DFT results

We ran r2SCAN on Ca12La3O14Sm (P4mm, #99) and found that its calculated density is 4.48 g/cm^3, its energy relative to competing phases is 27 meV/atom and its DOS(EF) is 0.06 per eV per atom.
We ran r2SCAN on MgBe2(CN2)3 (P-3c1) and found that its calculated density is 1.97 g/cm^3, its energy relative to competing phases is 135 meV/atom and its crystal binding energy relative to isolated atoms is 5.58 eV/atom.